First-principles data

compound  space group  case  functional  remark  result
a-SiO2 with OH:Si = 1:6 (Si36O75H6 cell)  -  one He atom, lowest-energy site in one cell, centered 2.98 Å from the nearest atom of the pristine glass, shortest contact He–O 2.98 Å  r2SCAN on r2SCAN+rVV10 geometries  not checked against measurements; the glass is a bond-switching model  solution energy (from the free gas, negative if bound) 0.00 eV
SiCl2(ads) → SiCl(ads) + Cl(ads) on the Mo(321) surface  -  -  harmonic transition-state theory on RPBE//rev-vdW-DF2  no saddle, as the path falls straight to the products; a reactant or product has no intact minimum; further bonds break past the saddle  log10 of the backward rate constant in s⁻¹ (300 °C, per site at unit coverages) 0.8
monoclinic ZrO2  P2_1/c, monoclinic  N_i defect, charge -2, spin 1/2, about C1 symmetry, nucleus: O with 3 Zr at 2.04 to 2.15 Å, 2.51 Å from the atom with the most spin  HSE  this charge is never the stable one  principal ¹⁷O hyperfine value (smallest in size) -5.08 MHz; principal ¹⁷O hyperfine value (middle in size) -5.31 MHz; principal ¹⁷O hyperfine value (largest in size) -27.0 MHz; core-polarization part of the isotropic ¹⁷O hyperfine coupling 5.76 MHz
aqueous oxidation of the Si-Si bond of SiH3-SiH3 (a cluster model of silicon) by HO2⁻  -  explicit solvation by 3 extra waters, 1 molar etchant, oxidation in more than one elementary step  LC-ωPBE-D3(BJ)/SMD//B3LYP-D4  this method missed its lab check  Gibbs energy of the reactant complex relative to the separated reactants (25 °C) 30.4 kJ/mol; Gibbs energy of the first transition state relative to the separated reactants (Si-O forms, 25 °C) 36.7 kJ/mol; Gibbs energy of the intermediate relative to the separated reactants (with the bond whole, 25 °C) 26.1 kJ/mol; Gibbs energy of the second transition state relative to the separated reactants (Si-O forms, Si-Si breaks and O-O breaks, 25 °C) 73.3 kJ/mol; Gibbs energy of the product complex relative to the separated reactants (25 °C) -495.4 kJ/mol
hexagonal La2O3  P-3m1  Cr on La's site, in the growth that favours it most, with chemical potentials relative to the elements of -4.63 eV for Cr and -7.05 eV for La  r2SCAN with HSE06 band edges  not checked against measurements  formation energy with Fermi level at valence band top (charge +3) -3.67 eV; formation energy with Fermi level at valence band top (charge +2) -2.25 eV; formation energy with Fermi level at valence band top (charge +1) -0.59 eV; formation energy with Fermi level at valence band top (charge 0) 2.53 eV; formation energy with Fermi level at valence band top (charge -1) 5.71 eV; formation energy with Fermi level at valence band top (charge -2) 10.40 eV
surface step AlH(acac)* → AlH* + acac* on the Co(0001) surface  -  acac: acetylacetonate  rev-vdW-DF2  this method missed its lab check  activation barrier from the adsorbed reactant 1.50 eV
scandium palladium silicide (Sc5Pd4Si6)  Immm, orthorhombic  r2SCAN-relaxed structure, a < b < c  GGA-PBEsol  -  mean Fermi velocity 3.39 ×10⁵ m/s
amorphous In-Zn oxide (In:Zn = 1:3)  -  O atom (bonded to 2 In and 2 Zn; 3.72 Å from the defect) at interstitial H (charge -1; as a hydroxyl; nearest metals Zn at 2.3 Å, Zn at 2.3 Å, Zn at 2.4 Å, Zn at 2.5 Å and Zn at 2.7 Å)  LAK on r2SCAN geometries  such values missed their lab check; a learned potential made the glass; it may ionize in a larger cell; metals trap two of the electrons, and in HSE06 such forms are almost never as stable as charge +1; includes a lasting rearrangement of the glass  quadrupole coupling C_Q of ¹⁷O -3.35 MHz
tetragonal (P42/nmc) Hf0.5Zr0.5O2 co-doped with La on 6.25% and Ti on 3.12% of the cation sites, with compensating vacancies on 1.56% of the O sites  -  cell and ions relaxed to zero stress, single Zr15Hf14La2TiO63 SQS cell  DFT-LDA  the same calculation in r2SCAN+rVV10 missed its lab check; the tetragonal cell is distorted, and is tetragonal only on average  mean static permittivity (at fixed strain) 36.1; lowest principal static permittivity (at fixed strain) 23.1; middle principal static permittivity (at fixed strain) 40.4; highest principal static permittivity (at fixed strain) 44.8
otherwise H-covered 4H-SiC(0001) with bilayer steps  -  reaction F* + H* → HF(g) (recombinative desorption) at two neighbouring atoms of a step's edge (C-F and C-H), 2.62 nm² cell  r2SCAN+rVV10  not checked against measurements; other bonds change too; the surface rearranged as it relaxed  reaction energy (to the separated products) 2.57 eV
reduced-density amorphous InGaZnO4 (ρ = 5.53 g cm⁻³)  -  O atom (bonded to 2 In and 2 Ga; 3.76 Å from the defect) at an O vacancy (charge +2; the missing O was bonded to 2 In, 1 Ga and 1 Zn; nearest metals Zn at 2.2 Å, In at 2.5 Å, In at 2.6 Å, Ga at 3.0 Å and Ga at 3.3 Å)  HSE06 on r2SCAN geometries  such values missed their lab check; a learned potential made the glass; includes a lasting rearrangement of the glass  quadrupole coupling C_Q of ¹⁷O -2.60 MHz
β-Si3N4  -  Si_i defect, N↑ − N↓ equivalent to 1 μB at q = -1 and 0 μB at q = -2  r²SCAN  such energies were too low in their lab check  vertical emission energy if radiative (electron capture at charge -1) 0.10 eV; vertical photoionization energy (electron release from charge -2) 2.57 eV; vertical emission energy if radiative (hole capture at charge -2) 2.42 eV; vertical photoionization energy (hole release from charge -1) 4.89 eV
hydrogenated a-Si containing 10 atomic percent hydrogen (represented by H12Si108)  -  one HF molecule, lowest-energy site in one cell, centered 2.22 Å from the nearest atom of the pristine glass, shortest H–H contact 1.47 Å  rev-vdW-DF2 on r2SCAN+rVV10 geometries  not checked against measurements; a learned potential made the glass; for the intact gas, which may also react with the glass  solution energy (from the free gas, negative if bound) -0.27 eV
a-In–Ga–Zn–O with cation ratio In:Ga:Zn = 1:1:4  -  O atom (bonded to 1 In and 3 Zn at 1.96 to 2.11 Å) (the lower in coupling of 2 such), melt-quench model no. 4, without defects  r2SCAN with semicore states  such values missed their lab check; a learned potential made the glass; the sign means little, as η is near 1  quadrupole coupling C_Q of ¹⁷O -2.25 MHz
BAs  F-43m, cubic  aluminum on a boron site at a coherent twin boundary (CTB) on (111), rotation-type twin, total supercell charge 0  r2SCAN (VASP)  not checked against measurements; no larger than its uncertainty  change in the fault energy per 1% of sites (of the B sites, estimated for a dilute random solution) 0.1 mJ/m²
the reaction CHCHC(C(C)(CH))CHCHC* → CHCHCCHCHC* + CHCC* on Ru(10-11)  -  -  rev-vdW-DF2  -  C-C distance in the transition state (breaking bond) 1.98 Å; magnitude of the transition state's imaginary frequency (rigid slab) 478 cm-1; net Bader charge on the adsorbate in the transition state -1.97 e; zero-point correction to the forward barrier -0.10 eV
W(110) at a terrace loading of 0.9 Cl/nm²  -  etch step *WOCl3 + *Cl → WOCl4(g) (the W is an adatom, and takes Cl from the terrace), 1.13 nm² supercell  r2SCAN+rVV10  -  zero-point correction to the reaction energy (to the separated products) 0.00 eV
layered Ruddlesden-Popper perovskite Ba4Sn3O10  -  unstressed I4/mmm phase, ideal Ruddlesden-Popper setting with a ≤ b  r2SCAN+rVV10  not checked against measurements  mean bond angle at the anions that join octahedra 179.3 degrees
gaseous SiF2(NEt2)  -  name: (diethylamido)difluorosilicon  CCSD(T)//ωB97X-D3(BJ)  not checked against measurements; spin-contaminated  vertical ionization energy 8.06 eV
AlBr2Cl adsorbed on the (110) facet of Al3Ta with Al as the terminating layer  -  -  detailed balance with unit sticking on r2SCAN+rVV10//rev-vdW-DF2  the same calculation in rev-vdW-DF2 missed its lab check on binding energies  log10 of the desorption rate constant in s⁻¹ (200 °C) -8.8; log10 of the desorption rate constant in s⁻¹ (300 °C) -4.3; log10 of the desorption rate constant in s⁻¹ (400 °C) -1.2
aqueous equilibrium [Ru(H2O)6]³⁺ + C6H6NO6³⁻ ⇌ [Ru(C6H6NO6)(H2O)2] + 4 H2O  -  ligand, in any protonation state: nitrilotriacetate  ωB97M-V/SMD//B3LYP-D4 with no outer waters  this method missed its lab check; the method's mean absolute error on like measurements is 8.1 log units  log10 of the binding constant at 25 °C 55.6; standard Gibbs energy of reaction at 25 °C -317.1 kJ/mol
P-doped silica glass (PSG, atomic P/Si = 1/8, Si32P4O74 supercell)  -  reaction Si-O + HCl → Si-Cl + H-O of one molecule with one Si-O bond, single typical site: bond length 1.63 Å, Si under attack with 4 O neighbors, departing O with 2 Si neighbors and a bond angle of 156°  PBE0-D3(BJ) on r2SCAN+rVV10 geometries  barely checked against measurements; the glass is a bond-switching model; probably about 0.2 eV too low, to judge by coupled cluster on molecules; the highest of 3 saddles; a higher saddle may lie on the way  transition-state energy (relative to the free gas and the empty glass) 1.83 eV; activation barrier (from the molecule's lowest state beside the bond) 2.28 eV
a-SiO2 functionalized with OH at 4.1 groups/nm²  -  C atom (in a molecule with no bond to the surface; bonded to 2 O and C) of intact adsorbed tBuCOOH, surface coverage 0.69 nm⁻²  HSE06 ΔSCF on r2SCAN+rVV10 geometries  its lab check passed, but had no case like this; one small patch, and a learned potential made the glass; the surface is metastable, as it has a lower form; less sure, as electrons probably drifted into a level that the hole pulls down  core-level C 1s binding energy (from the vacuum level of the adsorbate-free surface, calibrated to one measured line) 294.99 eV
reaction NH3* + F* → NH2* + HF* on Al-terminated θ-CuAl2(001)  -  -  harmonic transition-state theory on optB88-vdW//rev-vdW-DF2  the same calculation in rev-vdW-DF2 missed its lab check on barriers  log10 of the forward rate constant in s⁻¹ (200 °C, per site at unit coverages) -5.4; log10 of the forward rate constant in s⁻¹ (300 °C, per site at unit coverages) -2.4; log10 of the forward rate constant in s⁻¹ (400 °C, per site at unit coverages) -0.2; log10 of the backward rate constant in s⁻¹ (300 °C, per site at unit coverages) 8.3
C-doped Ge (Fd-3m, 2.0×10²⁰ cm⁻³, 0.463 at.% substitutional C)  -  neutral dopants in a periodic supercell, undoped r2SCAN lattice parameters, without SOC, CBM taken at L  TASK on r2SCAN geometries  not checked against measurements  number of free carriers per dopant in the host's bands 0.00
Ruddlesden-Popper Sr2TiO4  -  (001) film at +2% biaxial strain, space group I4/mmm  DD-PBE0 on r2SCAN+rVV10 geometries  not checked against measurements  calculated band gap 3.71 eV
pseudomorphic Ti on Pd(110)  -  -  GGA-PBEsol  the same calculation in r2SCAN+rVV10 missed its lab check on wetting  energy per atom to add monolayer 1 from the unstrained bulk metal (negative if it wets) -1.18 eV; change in surface energy from the first monolayer, against the bulk metal -1.78 J/m²; binding energy per atom of the first monolayer against free atoms (positive if bound) 7.00 eV; energy per atom to bury the first monolayer under the substrate's top layer -0.83 eV
Be–Os pair (neutral atoms, isolated)  -  lowest-lying state found, central collision (b = 0), energy in the centre-of-mass frame  scalar-relativistic LDA  not checked against measurements  distance of closest approach (at 300 eV) 0.579 Å; distance of closest approach (at 1000 eV) 0.3887 Å; distance of closest approach (at 3000 eV) 0.2491 Å
a-In–Ga–Zn–O with cation ratio In:Ga:Zn = 1:3:6  -  Ga atom (with a share of the trapped electrons; neighbours O at 1.84, 1.93 and 1.95 Å; nearest metal Zn at 2.34 Å; 1.53 Å from the defect) at an O vacancy (charge 0; the missing O was bonded to 1 Ga and 2 Zn; nearest metals Ga at 1.5 Å, Zn at 1.6 Å, Zn at 2.6 Å, Ga at 2.9 Å and Zn at 3.7 Å)  HSE06 on r2SCAN geometries  such values missed their lab check; a learned potential made the glass; includes a lasting rearrangement of the glass  quadrupole coupling C_Q of ⁷¹Ga -32.9 MHz; field-gradient asymmetry η 0.21
zinc blende Al0.67Sc0.33N with La on 4.17% of the cation sites  -  stress-free, one quasi-random Al30Sc16La2N48 cell  HSE06 on r2SCAN+rVV10 geometries  not checked against measurements  energy relative to the wurtzite phase 124.8 meV per formula unit
gas-phase dissociative electron attachment e⁻ + Si(O)Me → SiMe⁻ + O  -  -  ωB97M-V//ωB97X-D3(BJ)  not checked against measurements  thermochemical threshold energy at 0 K 5.38 eV
wurtzite-structure AlN containing 16.7 at.% calcium and 16.7 at.% silicon relative to total cations  -  cell and ions relaxed to zero stress, single Al32Ca8Si8N48 SQS cell  HSE  the same calculation in r2SCAN+rVV10 missed its lab check; functionals disagree widely  electromechanical coupling kt² 2.1 %